DFT results

Formula; Space group; Method; dn_avg/dP [10⁻³ per GPa]; Highest AO figure of merit for longitudinal acoustic waves [10⁻¹⁵ s³/kg]; max. Brillouin FOM (n⁷p²/ρv) [10⁻⁹ m² s/kg]
H4 Li2 Pd1; Cmce; r²SCAN; 62.85; 262.57; 7432.3